When Cs3ZnCl5 (I4/mcm, tetragonal) (on the lattice of Rb3ZnCl5) is calculated with HSE06@PBE, the calculated E_gap is 6.06 eV.